DFT results

Within MACE-MPA-0 (machine-learned potential), LaYSbO2 [I4mm] is found to have an arithmetic mean of the Voigt and Reuss shear moduli of 22.42 GPa, a polycrystalline Young's modulus (Hill) of 61.13 GPa, an elastic stiffness coefficient c11 of 129.0 GPa, an elastic stiffness coefficient c12 of 82.68 GPa, an elastic stiffness coefficient c13 of 42.83 GPa and an elastic stiffness coefficient c33 of 98.04 GPa.
Within PET-OMAD-S (machine-learned potential), sodium scandium gallium sulfide (Na2ScGaS4) [I-4] is found to have an arithmetic mean of the Voigt and Reuss shear moduli of 7.92 GPa, a polycrystalline Young's modulus (Hill) of 21.71 GPa, an elastic stiffness coefficient c11 of 67.34 GPa, an elastic stiffness coefficient c12 of 28.06 GPa, an elastic stiffness coefficient c13 of 26.31 GPa and an elastic stiffness coefficient c33 of 21.82 GPa.
Na4LiInO4 [C2] was studied in GGA-PBEsol, where its arithmetic mean of the Voigt and Reuss shear moduli equals 19.46 GPa, its polycrystalline Young's modulus (Hill) equals 52.02 GPa, its frequency of the highest optical mode at Γ in the computed cell equals 508.3 1/cm, its mixing energy relative to Li5InO4 and Na5InO4 in the C2/m structure equals 29.85 meV per atom, its ν_VRH equals 0.337 and its longitudinal acoustic velocity (polycrystalline average) equals 4.975 km/s.
WCu4 [I4/mmm] was studied in MACE-MPA-0 (machine-learned potential), where its arithmetic mean of the Voigt and Reuss shear moduli equals 56.70 GPa, its polycrystalline Young's modulus (Hill) equals 152.0 GPa, its elastic stiffness coefficient c11 equals 281.7 GPa, its elastic stiffness coefficient c12 equals 90.33 GPa, its elastic stiffness coefficient c13 equals 128.3 GPa and its elastic stiffness coefficient c33 equals 186.8 GPa.
Ge4S2SeTe [Cm] was studied in GGA-PBEsol, where its arithmetic mean of the Voigt and Reuss shear moduli equals 24.78 GPa, its polycrystalline Young's modulus (Hill) equals 62.85 GPa, its ν_VRH equals 0.268, its longitudinal acoustic velocity (polycrystalline average) equals 3.836 km/s and its transverse acoustic velocity v_T in polycrystalline form equals 2.159 km/s.
Within BEEF-vdW, rubidium silver titanium fluoride (RbAgTiF6) [P312] is found to have an arithmetic mean of the Voigt and Reuss shear moduli of 7.17 GPa, a polycrystalline Young's modulus (Hill) of 19.28 GPa, an elastic stiffness coefficient c11 of 42.87 GPa, an elastic stiffness coefficient c12 of 30.49 GPa and an elastic stiffness coefficient c13 of 13.30 GPa.
cesium rubidium calcium fluoride (CsRbCaF4) [I4mm] was studied in PET-MAD-S 1.6 (machine-learned potential), where its arithmetic mean of the Voigt and Reuss shear moduli equals 17.82 GPa, its polycrystalline Young's modulus (Hill) equals 46.23 GPa, its elastic stiffness coefficient c11 equals 84.69 GPa, its elastic stiffness coefficient c12 equals 13.81 GPa, its elastic stiffness coefficient c13 equals 19.46 GPa and its elastic stiffness coefficient c33 equals 67.31 GPa.
Within SevenNet-l3i5 (machine-learned potential), NaAlGeO4 [I-4] is found to have an arithmetic mean of the Voigt and Reuss shear moduli of 27.96 GPa, a polycrystalline Young's modulus (Hill) of 70.71 GPa, an elastic stiffness coefficient c11 of 90.13 GPa, an elastic stiffness coefficient c12 of 25.21 GPa, an elastic stiffness coefficient c13 of 39.15 GPa and an elastic stiffness coefficient c33 of 64.93 GPa.
Within PET-OMAD-S (machine-learned potential), Hf3ZrCN3 [Pmmm] is found to have an arithmetic mean of the Voigt and Reuss shear moduli of 156.7 GPa, a polycrystalline Young's modulus (Hill) of 388.5 GPa, a ν_VRH of 0.240, a longitudinal acoustic velocity (polycrystalline average) of 6.152 km/s, a transverse acoustic velocity v_T in polycrystalline form of 3.599 km/s and an elastic-constant Debye temperature T_D of 523.7 K.
rock-salt yttrium arsenide [Fm-3m] was studied in GGA-PBEsol, where its arithmetic mean of the Voigt and Reuss shear moduli equals 54.94 GPa, its polycrystalline Young's modulus (Hill) equals 134.9 GPa, its elastic stiffness coefficient c11 equals 199.9 GPa, its elastic stiffness coefficient c12 equals 23.90 GPa, its elastic stiffness coefficient c44 equals 39.69 GPa and its frequency of the highest optical mode at Γ in the computed cell equals 202.2 1/cm.
LaCeY6Ag4 intermetallic [I4/mmm] was studied in MACE-MPA-0 (machine-learned potential), where its arithmetic mean of the Voigt and Reuss shear moduli equals 24.87 GPa, its polycrystalline Young's modulus (Hill) equals 62.72 GPa, its frequency of the highest optical mode at Γ in the computed cell equals 125.3 1/cm, its mixing energy relative to LaY3Ag2 and CeY3Ag2 in the P4/mmm structure equals 4.226 meV per atom, its ν_VRH equals 0.261 and its longitudinal acoustic velocity (polycrystalline average) equals 3.492 km/s.
Ru3As7P5 [P1] was studied in SevenNet-l3i5 (machine-learned potential), where its arithmetic mean of the Voigt and Reuss shear moduli equals 41.03 GPa, its polycrystalline Young's modulus (Hill) equals 110.7 GPa, its frequency of the highest optical mode at Γ in the computed cell equals 363.1 1/cm, its mixing energy relative to RuP4 and RuAs4 in the P-1 structure equals 37.11 meV per atom, its ν_VRH equals 0.349 and its longitudinal acoustic velocity (polycrystalline average) equals 5.390 km/s.
Within PET-MAD-S 1.6 (machine-learned potential), titanium ruthenium aluminum carbide (Ti6RuAlC4) [P-6m2] is found to have an arithmetic mean of the Voigt and Reuss shear moduli of 98.47 GPa, a polycrystalline Young's modulus (Hill) of 250.4 GPa, an elastic stiffness coefficient c11 of 346.5 GPa, an elastic stiffness coefficient c12 of 88.74 GPa, an elastic stiffness coefficient c13 of 110.9 GPa and an elastic stiffness coefficient c33 of 329.6 GPa.
Within GGA-PBEsol, CsCl-type cesium iodide [Pm-3m] is found to have an arithmetic mean of the Voigt and Reuss shear moduli of 7.89 GPa, a polycrystalline Young's modulus (Hill) of 19.62 GPa, an elastic stiffness coefficient c11 of 24.81 GPa, an elastic stiffness coefficient c12 of 6.70 GPa and an elastic stiffness coefficient c44 of 7.20 GPa. Experiment gives CsI (Pm-3m) a shear modulus of 7.1 GPa (cubic, 293 K, polycrystal average from single-crystal data), a Young's modulus of 18 GPa (cubic, 293 K, polycrystal average from single-crystal data), a C11 of 24.5 GPa (CsCl structure, single crystal, 298 K, adiabatic, ultrasonic), a C12 of 6.7 GPa (single crystal, 298 K, adiabatic) and a C44 of 6.2 GPa (cesium chloride, single crystal).
calcium zinc oxide (Ca2ZnO3) [Cc] was studied in GGA-PBEsol, where its arithmetic mean of the Voigt and Reuss shear moduli equals 18.07 GPa, its polycrystalline Young's modulus (Hill) equals 50.98 GPa, its ν_VRH equals 0.410, its longitudinal acoustic velocity (polycrystalline average) equals 5.793 km/s and its transverse acoustic velocity v_T in polycrystalline form equals 2.260 km/s.
cesium scandium telluride (CsScTe2) [R-3m] was studied in PET-MAD-S 1.6 (machine-learned potential), where its arithmetic mean of the Voigt and Reuss shear moduli equals 20.39 GPa, its polycrystalline Young's modulus (Hill) equals 50.39 GPa, its elastic stiffness coefficient c11 equals 56.64 GPa, its elastic stiffness coefficient c12 equals 14.47 GPa, its elastic stiffness coefficient c13 equals 20.00 GPa and its elastic stiffness coefficient c33 equals 65.08 GPa.
AgNi intermetallic [Pm-3m] was studied in PET-OMat-S (machine-learned potential), where its arithmetic mean of the Voigt and Reuss shear moduli equals 29.44 GPa, its polycrystalline Young's modulus (Hill) equals 82.21 GPa, its elastic stiffness coefficient c11 equals 134.6 GPa, its elastic stiffness coefficient c12 equals 130.6 GPa, its elastic stiffness coefficient c44 equals 88.73 GPa and its ν_VRH equals 0.396.
BaPbBO3Br [P3] was studied in SevenNet-0 (machine-learned potential), where its arithmetic mean of the Voigt and Reuss shear moduli equals 9.21 GPa, its polycrystalline Young's modulus (Hill) equals 24.02 GPa, its frequency of the highest optical mode at Γ in the computed cell equals 1161 1/cm, its ν_VRH equals 0.303, its longitudinal acoustic velocity (polycrystalline average) equals 2.609 km/s and its transverse acoustic velocity v_T in polycrystalline form equals 1.387 km/s.
In4BAs2PSb2 [Cm] was studied in PET-MAD-S 1.6+D3(BJ) (machine-learned potential), where its arithmetic mean of the Voigt and Reuss shear moduli equals 30.85 GPa, its polycrystalline Young's modulus (Hill) equals 79.27 GPa, its frequency of the highest optical mode at Γ in the computed cell equals 583.6 1/cm, its mixing energy relative to In4BAs3Sb2 and In4BP3Sb2 in the Cm structure equals 2.115 meV per atom, its ν_VRH equals 0.285 and its empirically predicted hardness H_V equals 4.658 GPa.
Within r2SCAN meta-GGA, zirconium platinum silicide (ZrPtSi) [Pnma] is found to have an arithmetic mean of the Voigt and Reuss shear moduli of 109.1 GPa, a polycrystalline Young's modulus (Hill) of 276.3 GPa, a ν_VRH of 0.266, a longitudinal acoustic velocity (polycrystalline average) of 5.671 km/s, a transverse acoustic velocity v_T in polycrystalline form of 3.203 km/s and an elastic-constant Debye temperature T_D of 417.8 K.
Within MACE-MPA-0+D3(BJ) (machine-learned potential), AcScTeO6 [P312] is found to have an arithmetic mean of the Voigt and Reuss shear moduli of 52.44 GPa, a polycrystalline Young's modulus (Hill) of 137.9 GPa, an elastic stiffness coefficient c11 of 225.3 GPa, an elastic stiffness coefficient c12 of 107.5 GPa, an elastic stiffness coefficient c13 of 81.22 GPa and an elastic stiffness coefficient c33 of 155.6 GPa.
Mg6CuZn intermetallic [I4/mmm] was studied in PET-OMat-S (machine-learned potential), where its arithmetic mean of the Voigt and Reuss shear moduli equals 21.38 GPa, its polycrystalline Young's modulus (Hill) equals 54.70 GPa, its elastic stiffness coefficient c11 equals 78.99 GPa, its elastic stiffness coefficient c12 equals 15.71 GPa, its elastic stiffness coefficient c13 equals 35.17 GPa and its elastic stiffness coefficient c33 equals 46.09 GPa.
SrCd2TeO6 [R-3] was studied in MACE-MPA-0+D3(BJ) (machine-learned potential), where its arithmetic mean of the Voigt and Reuss shear moduli equals 51.63 GPa, its polycrystalline Young's modulus (Hill) equals 133.4 GPa, its elastic stiffness coefficient c11 equals 195.3 GPa, its elastic stiffness coefficient c12 equals 88.28 GPa, its elastic stiffness coefficient c13 equals 60.53 GPa and its elastic stiffness coefficient c33 equals 164.3 GPa.
Within PET-OMAD-S (machine-learned potential), 2H-silver aluminate is found to have an arithmetic mean of the Voigt and Reuss shear moduli of 63.13 GPa, a polycrystalline Young's modulus (Hill) of 168.0 GPa, an energy relative to the R-3m phase of 0.21 meV per atom and a ν_VRH of 0.330.